DFT results

Formula & Space group & System & Functional & Remark & Result \\
\hline
InGaZnO4 & R3m & +1.2% biaxial strain in the (0001) plane & PBE & - & V/N 12.5 Å^3/atom \\
monoclinic Ir$_{2}$Ni$_{6}$GeSi$_{7}$ & Pm, #6 & under biaxial strain of +1% in the (001) plane & PBEsol & - & computed E$_{gap}$ 0.00 eV \\
monoclinic Fe$_{3}$Co$_{3}$Pd$_{2}$Ni$_{4}$ intermetallic & Cm, #8 & - & PW91 & doubtful: it includes the strain energy of another functional's geometry & E$_{f}$ 0.05 eV atom⁻¹ \\
trigonal ordered MoSe$_{1.5}$Te$_{0.5}$ & P3m1, #156 & under biaxial strain of -3% in the (0001) plane & LDA & - & V/N 20.0 Å^3/atom \\
α-NaCoO$_{2}$ & - & - & HSE06 & - & computed min. direct gap 4.250 eV \\
half-Heusler LiZnP & - & under biaxial strain of +2% in the (001) plane & PBE & doubtful & mean high-frequency relative permittivity 10.22; direction-averaged n(0) 3.197 \\
BaClI & F-43m & on the lattice of SrClI & GW (G0W0 from PBE) & - & computed min. direct gap 6.379 eV \\
rhombohedral Pb$_{4}$Sb$_{2}$S$_{5}$Te$_{2}$ & R$\bar{3}$m, #166 & [1$\bar{1}$00] axis strained uniaxially by -0.8% & r²SCAN+rVV10 & - & hole effective mass (harmonic mean over directions) 0.136 m₀; strain energy 0.378 meV atom⁻¹; σ (uniaxial, tension positive) -0.562 GPa \\